Simulation summary

[RPBE on rescaled r2SCAN geometries] Cu [Fm-3m, No. 225], cleavage through a sheet of Au on Cu sites in the (111) plane, Au coverage 4.52 atoms nm⁻² or 1 per 4 primitive 1×1 cells, no net cell charge, cleavage through a 2.06 Å interlayer gap (remark: not checked against measurements): W_sep(with Au) − W_sep(pure) per Au atom for rigid cleavage = -0.45 eV, ideal cleavage strength (rigid separation, estimated at the opening where the r2SCAN stress peaks) = 15.5 GPa, relative shift of the maximum traction from the pure-crystal value, estimated at the opening of maximum traction in r2SCAN = -10.5 %